Ge4STeSe2 [Pm] / DFT-PBEsol / electron effective mass: 0.23 electron masses
Y2CNIBr, 2D sheet, cell parameters taken from La2CNIBr / DFT (LDA) / density of states within about 0.2 eV of the Fermi level: 0.210 states/eV per atom
La2TiFeO6 [P4/mmm] / MACE-MPA-0 (machine-learned potential) (remark: without LO-TO splitting) / highest zone-center phonon: 604 cm⁻¹
HfSiO4 [Cmmm] / SCAN / computed smallest direct gap: 2.398 eV